First-principles data

Compound; Symmetry; Case; Theory; Result
LuB2C; Pbam; S incorporated on the C sublattice (S_C), 1 in 8; PBEsol; mean density of states in a window of roughly ±0.4 eV centred on E_F 0.191 states/eV per atom
Ba2Au6Ge3; P31m; neutral Ge antisite on the Au site (Ge_Au) (4-fold site), 33-atom cell; TM; mean density of states in a window of roughly ±0.4 eV centred on E_F 0.408 states/eV per atom
Ge2SnSi2C3; P1; -; r2SCAN; "mean density of states in a window of roughly ±0.4 eV centred on E_F 0.081 states/eV per atom; excess enthalpy over a mechanical mixture of Pm Ge2Si3C3 and Pm Ge2Sn3C3 32.15 meV atom⁻¹"
LaCePt8In2; P-4m2; -; PBEsol; "mean density of states in a window of roughly ±0.4 eV centred on E_F 0.938 states/eV per atom; excess enthalpy over a mechanical mixture of F-43m CePt4In and F-43m LaPt4In 2.166 meV atom⁻¹"